Calculated properties

Calculations on one Ne atom in a-GeSe₂ (most stable site in a single supercell, center 3.36 Å from the nearest unperturbed host atom, shortest guest–host distance d(Ne–Se) = 3.37 Å) with r²SCAN on r²SCAN+rVV10 geometries (remark: not checked against measurements; a learned potential made the glass) yield a solution energy (relative to the free gas, negative if bound) of -0.05 eV. With r²SCAN, we obtain for a Ga atom (bonded to 4 O; 3.76 Å from the defect) at an O vacancy holding one H (charge -1; as H on metal; the missing O was bonded to 2 In and 1 Ga; nearest metals In at 1.9 Å, Ga at 1.9 Å, In at 2.4 Å, Zn at 2.6 Å and Zn at 3.3 Å) in amorphous In-Ga-Zn-O (In:Ga:Zn = 2:1:3) (remark: such values missed their lab check; a learned potential made the glass; it may ionize in a larger cell; metals trap two of the electrons, and in HSE06 such forms are almost never as stable as charge +1) a ⁷¹Ga quadrupole coupling C_Q (eQV_zz/h) of 18.1 MHz and an asymmetry ηQ of the quadrupole coupling tensor of 0.36. With rev-vdW-DF2, we obtain for interstitial F in the subsurface of Ni/Si-terminated NiSi(010) (axes b < a < c, F adlayer of 5.2 atoms/nm² (3 per cell), minimum-energy site ≤ 2.15 Å deep for the most weakly bound atom, with the rest left on the surface) (remark: a host atom moved far off its site; metastable, as a structure with a displaced host atom lies lower) a greatest distance moved by a host atom under the combined influence of the cell's F atoms of 1.45 Å and a total host strain energy E_strain from all F atoms in the cell of 2.00 eV. Calculations on the C_Si–V_N pair in β-trisilicon tetranitride (on N bonded to 3 Si at 1.73 Å on average, magnetization 1 μB per cell at charge +2 and 0 μB per cell at charge +1) with DD-r²SCAN (remark: one charge is never the lowest (negative U)) yield an E(2+/1+) - E_VBM of 1.04 eV and an E_CBM - E(2+/1+) of 5.92 eV. Calculations on the point defect Cd_C in 4H-carborundum in #186 (4H phase, C h-site, charge q = 0, 2 unpaired spins, defect density 1e20 cm⁻³) with PBEsol (partly with r²SCAN force constants) + T-matrix and Boltzmann transport (remark: the same calculation in r2SCAN missed its lab check; leaves out scattering by the defect's spin or reorientation; from a small supercell, whose images affect the defect strongly) yield a mean phonon relaxation rate due to defect scattering at 2 THz of 15 ns⁻¹, a mean phonon relaxation rate due to defect scattering at 3 THz of 340 ns⁻¹, a mean phonon relaxation rate due to defect scattering at 4 THz of 39 ns⁻¹, a mean phonon relaxation rate due to defect scattering at 6 THz of 140 ns⁻¹, a mean phonon relaxation rate due to defect scattering at 8 THz of 180 ns⁻¹ and a mean phonon relaxation rate due to defect scattering at 12 THz of 170 ns⁻¹. Calculations on the point defect Tc_Sn in rutile tin(IV) oxide in #136 (ground-state configuration in each charge state) with HSE (remark: not checked against measurements) yield an E(2+/1+) - E_VBM of 0.86 eV, a pressure coefficient of the energy separation from the VBM up to the (+2/+1) level of 3 meV/GPa and a pressure derivative of the (+2/+1) level depth below the conduction-band minimum of 52 meV/GPa. With HISS, we obtain for interstitial O near the interface of amorphous Al2O3 on amorphous In3GaZn2O8 (2.3 Å into the amorphous Al2O3 from interface 1, bonded to 2 O at charge +2, bonded to 1 Al + 1 In + 1 Zn at charge -2) (remark: one site in one model; the glass itself may hold the carrier; not converged with the cell's size; its depth differs with its charge; the same calculation in HSE06 missed its lab check) a Fermi level above the amorphous In₃GaZn₂O₈ VBM at which charge states +2 and +1 have equal formation energy of 0.94 eV. With HSE, we obtain for a Si atom (bonded to 1 F at 1.60 Å, 1 O at 1.65 Å, 1 Si at 2.31 Å and 1 Ge at 2.33 Å; bonded to the added F; 0.7 Å into the Si0.75Ge0.25 from the Si0.75Ge0.25/SiO2 interface at the channel's upper face) at a Si dangling bond (backed by one Ge, one O and one Si) with added F (charge 0; 0.2 Å into the Si0.75Ge0.25 from the Si0.75Ge0.25/SiO2 interface at the channel's upper face) in a stack of HfO2/SiO2 on Si0.75Ge0.25(001) strained to Si (remark: one small model of the interface; the alloy is an ordered stand-in) a ground-state Si partial charge from intrinsic atomic orbitals of 1.13 e. With r²SCAN+rVV10, we obtain for a 4-atom Fe cluster on bare TiC(100) (lowest heaped or upright form) a minimum intra-cluster Fe-Fe bond length of 2.35 Å, a shortest interatomic distance to C in the surface of 1.87 Å, a total Bader charge of the cluster of 0.72 e, a ms of the cluster (Hirshfeld, net) of 11.5 μ_B and an energy to detach the cluster from the support with its shape held frozen (positive if bound) of 6.59 eV. With LAK on r²SCAN geometries, we obtain for an O atom (bonded to 2 Ga and 1 Zn; 2.87 Å from the defect) at an O vacancy with one H 2.1 Å away (charge -1; as H on metal; the missing O was bonded to 3 Ga; the metals nearest to the vacant site are Ga at 1.5 Å, Ga at 1.6 Å, Ga at 2.1 Å, Ga at 3.2 Å and Zn at 3.3 Å) in a-GaZnO (Ga:Zn = 5:1) (remark: such values missed their lab check; a learned potential made the glass; metals trap two of the electrons) a ¹⁷O quadrupolar coupling constant C_Q of 5.02 MHz. With binary-encounter-Bethe (BEB) theory on G0W0 levels//ωB97X-D3(BJ), we obtain for gaseous Si(OH)4 (name: tetrahydroxysilane) (remark: not checked against measurements) a total EI cross section (15 eV) of 0.618 Å², a total EI cross section (20 eV) of 2.50 Å², a total EI cross section (30 eV) of 5.74 Å², a total EI cross section (50 eV) of 8.96 Å², a total EI cross section (70 eV) of 10.1 Å² and a total EI cross section (100 eV) of 10.3 Å². Calculations on the point defect Re_Ga in indium gallium zinc oxide (InGaZnO₄) in #10 (Ga and Zn ordered in rows, charge +1, spin 3/2, about C1 symmetry, nucleus: In with 6 O at 2.13 to 2.25 Å, 3.7 Å from the atom with the most spin) with r²SCAN on HSE06 geometries (remark: the sign means little, as η is near 1) yield a NQCC of ¹¹⁵In of -159 MHz.